r²SCAN with HSE06 band edges run on BaCuSi2P3 [P21/m, no. 11], substitutional C impurity at the P site, 2e site (0.91, 0.25, 0.37) finished: E(0/-1) - E_VBM = 0.03 eV, E_CBM - E(0/-1) = 1.10 eV
r2SCAN run on h-boron nitride, pair made of a substitutional C impurity at the B site and a N vacancy (remark: C_B–v_N can rearrange into a lower defect) finished: E(+2/+1) - E_VBM = 0.57 eV, E(+1/0) - E_VBM = 1.93 eV, E(0/-2) - E_VBM = 3.31 eV
r²SCAN with HSE06 band edges run on BaGe4O9 [P321], interstitial Ge (remark: further charges may be stable) finished: E(+4/+2) - E_VBM = 2.39 eV, E_CBM - E(+4/+2) = 2.80 eV, E(+2/0) - E_VBM = 4.11 eV, E_CBM - E(+2/0) = 1.09 eV
HSE06 run on Bi2Mo3O12 [P21/c], Cl on O's site, site 4e at 0.38 0.21 0.43 finished: E(+1/0) - E_VBM = 2.80 eV, E_CBM - E(+1/0) = 0.88 eV
DD-RSH-CAM run on InGa3O6 [P-1, no. 2], antisite Ga on the In sublattice finished: E(+2/+1) - E_VBM = 0.80 eV, E_CBM - E(+2/+1) = 4.42 eV, E(+1/0) - E_VBM = 1.40 eV, E_CBM - E(+1/0) = 3.82 eV
HSE06 run on beta-silicon nitride, pair made of a substitutional C impurity at the Si site and a substitutional Ti impurity at the Si site finished: E(+1/0) - E_VBM = 0.77 eV, E_CBM - E(+1/0) = 5.00 eV, E(0/-1) - E_VBM = 3.35 eV, E_CBM - E(0/-1) = 2.42 eV, E(-1/-2) - E_VBM = 4.17 eV, E_CBM - E(-1/-2) = 1.60 eV
r2SCAN run on 4H-silicon carbide, pair made of a substitutional Ga impurity at the Si site and an O interstitial finished: E(+1/0) - E_VBM = 0.20 eV, E(0/-1) - E_VBM = 1.26 eV, E(-1/-3) - E_VBM = 2.33 eV
HSE06 run on Cu2HgGeTe2Se2 [C2], interstitial H finished: E(+1/0) - E_VBM = 0.42 eV, E_CBM - E(+1/0) = 0.00 eV
r²SCAN+rVV10 with HSE06 band edges run on BiInS3 [P21/m, no. 11], antisite S on the Bi sublattice finished: E(0/-1) - E_VBM = 0.95 eV, E_CBM - E(0/-1) = 1.02 eV
r²SCAN+rVV10 with HSE06 band edges run on gallium(III) telluride (Ga2Te3) [Cc, no. 9], Ga self-interstitial finished: E(+3/+1) - E_VBM = 0.31 eV, E_CBM - E(+3/+1) = 1.04 eV, E(+1/0) - E_VBM = 1.33 eV, E_CBM - E(+1/0) = 0.02 eV, E(0/-1) - E_VBM = 1.34 eV, E_CBM - E(0/-1) = 0.01 eV
r²SCAN with HSE06 band edges run on silver aluminate (AgAlO2) [P63/mmc, no. 194], Ag vacancy finished: E(0/-1) - E_VBM = 0.14 eV, E_CBM - E(0/-1) = 2.70 eV
r²SCAN+rVV10 with HSE06 band edges run on BiSbTe3 [P2/m, no. 10], antisite Te on the Bi sublattice (remark: further charges may be stable) finished: E(+1/-1) - E_VBM = 0.36 eV, E_CBM - E(+1/-1) = 0.27 eV